Simulation summary

Formula & Symmetry & System & Functional & Remark & Result \\
\hline
a single Ir adatom at an A step (with a square microfacet) of Cu(111) & - & - & transition-state theory on PBEsol with r2SCAN+rVV10's prefactor & the same calculation in r2SCAN+rVV10 missed its lab check on barriers; the adatom is metastable, as it's lower once it enters or rearranges the surface; only a scale, as the barrier is under 3 kT & adatom jump rate per path on the terrace at 400 °C 1.6e+11 s⁻¹ \\
amorphous indium zinc oxide with an atomic In:Zn ratio of 1:3 & - & O atom (bonded to 1 In and 3 Zn; 3.65 Å from the defect) at interstitial H (charge -1; as a hydroxyl; nearest metals Zn at 2.3 Å, Zn at 2.3 Å, Zn at 2.4 Å, Zn at 2.5 Å and Zn at 2.7 Å) & HSE06 on r2SCAN geometries & such values missed their lab check; a learned potential made the glass; it may ionize in a larger cell; metals trap two of the electrons, and in HSE06 such forms are almost never as stable as charge +1; includes a lasting rearrangement of the glass; the sign means little, as η is near 1 & ¹⁷O quadrupole coupling C_Q (eQV_zz/h) -1.74 MHz \\
amorphous phase of In-Ga-Zn-O with 2:1:1 cation stoichiometry & - & O atom (bonded to 1 Ga and 2 Zn at 1.82 to 2.00 Å), defect-free, quenched sample 1 & r2SCAN meta-GGA & such values missed their lab check; a learned potential made the glass & ¹⁷O quadrupole coupling C_Q (eQV_zz/h) -4.71 MHz; EFG asymmetry parameter η 0.84 \\
substitutional defect La_Pt in an unsupported 1T-PtSe2 sheet one monolayer thick & - & - & r2SCAN+rVV10 & a lower bound, as the guest's own compounds aren't counted; not checked against measurements & formation energy when neutral (Pt-rich, with La from double-hcp La) -2.82 eV; formation energy when neutral (Se-rich, with La from double-hcp La) -3.88 eV \\
the reaction AlHF2* → AlHF* + F* on Al-terminated RuAl(100) & - & - & rev-vdW-DF2 & this method missed its lab check & reaction barrier measured from the adsorbed reactant 0.91 eV; transition-state energy referenced to the vapor-phase reactant -1.52 eV \\
amorphous Si3N4 film surface with NH2 and NH site densities of 4.3 and 4.3 nm⁻², respectively & - & reaction Mo(CO)6 → MoC6O6(NH2)* (in which the surface's Si-N bond parts, with what it took from the surface in brackets) at a full inhibitor layer of trichloro(propyl)silane (bound by Si(nPr)Cl3 + H* → SiC3H7Cl2* + HCl; 2.6 per nm²), less one molecule per cell,, 1.16 nm² cell, gas at 10 Pa & transition-state theory on ωB97M-V//r2SCAN+rVV10 & not checked against measurements; from a constrained structure, not a true saddle; its edge-sharing tetrahedra may be unusually reactive; one patch of a glass that a learned potential made; the product can fall back, so it assumes a further step that takes 1 s; the slab has a lower form; with estimated vibrations & lg(r_net / s⁻¹) per site, competing pathways excluded, T = 150 °C -20.8; lg(r_net / s⁻¹) per site, competing pathways excluded, T = 250 °C -17.6; lg(r_net / s⁻¹) per site, competing pathways excluded, T = 350 °C -16.8 \\
gas-phase reaction Co(acac)2 → Co(acac)(CH3) + CH3C(O)CHCO & - & acac: acetylacetonate & PBE0-D3(BJ) & not checked against measurements & reaction enthalpy ΔrH at T = 298 K 307.5 kJ/mol; entropy of reaction at 298 K and 1 bar 227 J/(mol K) \\
bixbyite In2O3 & Ia-3 & H–O defect pair (H_i–O_i), charge 0, spin 1/2, about C1 symmetry, nucleus: In with 6 O at 2.13 to 2.21 Å, 2.13 Å from the atom with the most spin & HSE06 hybrid DFT & this charge is never the stable one; the isotropic part lacks core polarization & ¹¹⁵In isotropic hyperfine constant -132 MHz; ¹¹⁵In dipolar hyperfine coupling T (A∥ = A_iso + 2T) 1.51 MHz \\